compound & case & theory & remark & result \\
\hline
hydroxylated anatase TiO$_2$(001) surface (4.7 terminal OH/nm²) & surface O atom (bonded to Ti, and to Ti of the adsorbate; 0.1 Å above the adsorbate-free surface's top heavy atom; one of 2 alike) beside the adsorbed product of the step O-H* + O-Ti(C5H5)(NMe2)2* → (O)2Ti(C5H5)(NMe2)* + HNMe2 (earlier: TiCp(NMe2)3 binds at O-H and loses NMe2 as HNMe2), at a coverage of 0.78/nm² & PBEsol ΔSCF on r²SCAN+rVV10 geometries & its lab check passed, but had no case like this; the real surface's full reconstruction is left out; the product may have lower forms & O 1s core ionization energy (relative to the vacuum level of the surface with no adsorbate, calibrated using one experimental peak) 535.58 eV; XPS chemical shift of O 1s from the substrate component -0.11 eV \\
OH-terminated α-cristobalite SiO$_2$(101) bearing 4.9 single Si–OH groups per square nanometer & surface O atom (bonded to Si, and to W of the adsorbate; 0.1 Å below the adsorbate-free surface's top heavy atom; one of 2 alike) beside the adsorbed product of the step O-H* + O-WF5* → (O)2WF4* + HF (earlier: WF6 binds at O-H and loses F as HF), at a coverage of 0.61/nm² & r²SCAN ΔSCF on r²SCAN+rVV10 geometries & its lab check passed, but had no case like this; the product may have lower forms & O 1s core ionization energy (relative to the vacuum level of the surface with no adsorbate, calibrated using one experimental peak) 538.29 eV; XPS chemical shift of O 1s from the substrate component 0.32 eV; O 1s initial-state shift vs. the substrate line 1.15 eV; relaxation contribution to the O 1s chemical shift with respect to the substrate peak -0.83 eV \\
OH-terminated amorphous HfO$_2$ (6.7 OH nm⁻²) & surface O atom (bonded to Hf, and to Ta of the adsorbate; 0.1 Å below the adsorbate-free surface's top heavy atom) beside the adsorbed product of the step O-H* + TaCl5 → O-TaCl4* + HCl, at a coverage of 0.84/nm² & PBEsol ΔSCF on r²SCAN+rVV10 geometries & its lab check passed, but had no case like this; one small patch, and a learned potential made the glass; the product may have lower forms & O 1s core ionization energy (relative to the vacuum level of the surface with no adsorbate, calibrated using one experimental peak) 535.21 eV; XPS chemical shift of O 1s from the substrate component 0.70 eV \\
bare wurtzite ZnO(10-10) & surface O atom (bonded to 2 Zn, and to Si of the adsorbate; 0.1 Å below the adsorbate-free surface's top heavy atom) beside the adsorbed product of the step SiCl3* → SiCl2* + Cl* (earlier: Si2Cl6 dissociates at its bond to SiCl3; SiCl3 = trichlorosilyl), coverage 0.75 per nm² & PBEsol ΔSCF on r²SCAN+rVV10 geometries & its lab check passed, but had no case like this; the product may have lower forms & O 1s core ionization energy (relative to the vacuum level of the surface with no adsorbate, calibrated using one experimental peak) 536.80 eV; XPS chemical shift of O 1s from the substrate component 1.18 eV \\
amorphous Al2O3 with 7.2 OH per nm² & surface O atom (bonded to 3 Al; accepting an H bond from N; 2.5 Å below the adsorbate-free surface's top heavy atom) beside reacted ZrCp(NMe2)3 (turned into C11H24N3Zr (with H from the slab, on O)), coverage 0.45 per nm² & PBEsol ΔSCF on r²SCAN+rVV10 geometries & its lab check passed, but had no case like this; one small patch, and a learned potential made the glass; the surface is metastable, as it has a lower form; other products may be lower & O 1s core ionization energy (relative to the vacuum level of the surface with no adsorbate, calibrated using one experimental peak) 535.51 eV; XPS chemical shift of O 1s from the substrate component -0.53 eV \\
bare (010) β-Ga$_2$O$_3$ & surface O atom (bonded to 2 Ga, and to Si of the adsorbate; 0.1 Å above the adsorbate-free surface's top heavy atom) beside reacted SiCl4 (split into Cl2Si (on O) and 2 × Cl (on Ga)), at a coverage of 0.73/nm² & HSE06 ΔSCF on r²SCAN+rVV10 geometries & its lab check passed, but had no case like this; the surface is metastable, as it has a lower form; other products may be lower & O 1s core ionization energy (relative to the vacuum level of the surface with no adsorbate, calibrated using one experimental peak) 537.94 eV; XPS chemical shift of O 1s from the substrate component 1.65 eV \\
hydroxylated (001) surface of monoclinic ZrO$_2$ with 7.5 bridging OH groups per nm² & surface O atom (bonded to 2 Zr, and to Ta of the adsorbate; 0.6 Å below the adsorbate-free surface's top heavy atom; one of 2 alike) beside the adsorbed product of the step O-H* + Ta(NtBu)(NEt2)3 → O-Ta(NtBu)(NEt2)2* + HNEt2, at a coverage of 0.93/nm² & HSE06 ΔSCF on r²SCAN+rVV10 geometries & its lab check passed, but had no case like this; the product may have lower forms & O 1s core ionization energy (relative to the vacuum level of the surface with no adsorbate, calibrated using one experimental peak) 534.68 eV; XPS chemical shift of O 1s from the substrate component -0.37 eV \\
adsorbate-free hexagonal La$_2$O$_3$(0001) & O atom (bonded to C; O-C 1.15 Å) of intact adsorbed Mo(CO)6, at a coverage of 0.83/nm² & r²SCAN ΔSCF on r²SCAN+rVV10 geometries & its lab check passed, but had no case like this; a bond of the surface opens; a little less sure, as it converged slowly & O 1s core ionization energy (relative to the vacuum level of the surface with no adsorbate, calibrated using one experimental peak) 537.37 eV \\
Ir(111)-(2×2) with 0.25 ML of O in fcc sites & O atom (in C4CrO4; bonded to C, and to Ir of the surface) of reacted Cr(CO)6 (split into C4CrO4 (on Ir), CO2 (with O from the slab, with no bond to the surface) and CO (on Ir)), at a coverage of 0.98/nm² & RPBE ΔSCF on r²SCAN+rVV10 geometries & its lab check passed, but had no case like this; other products may be lower & binding energy of the O 1s photoemission line (zero at the Fermi level, calibrated using one measured line) 531.39 eV \\